First-principles data

Crystal & Space group & System & Theory & Remark & Result \\
\hline
tetragonal Ba2InO6V & #123 & - & PBE & - & DOS within ~0.2 eV of E_F 0.103 states/eV per atom \\
SnSi2O6 & C2 & - & PBEsol+D3(BJ) & - & hole effective mass (harmonic mean over directions) 2.829 m_e \\
cubic In3Mg & #221 & - & PBE & - & lowest Γ-point phonon frequency excluding acoustic modes (imaginary reported as negative) 59.11 1/cm \\
trigonal CoMgO2 & #156 & - & MACE-MPA-0 (machine-learned potential) & not the ground state & VRH shear modulus G 48.95 GPa; aggregate Young's modulus Y (VRH) 130.8 GPa; C11 208.1 GPa; C12 110.9 GPa; C13 97.55 GPa; C33 177.6 GPa \\
trigonal MoPt & #164 & - & TPSS & doubtful: it includes the strain energy of another functional's geometry & formation energy per atom 0.1 eV per atom \\
stannite Cu2CdGeSe4 & I-42m & -1.5% biaxial strain in the (110) plane & PBEsol & - & atomic volume 22 Å³/atom \\
FeN & Fm-3m & on the lattice of VN & WC & - & total magnetic moment per atom 1.2 μB per atom \\
monoclinic N2NbTa & #12 & (001) biaxial strain, ε = +1.5% & revPBE & - & DOS within ~0.2 eV of E_F 0.186 states/eV per atom \\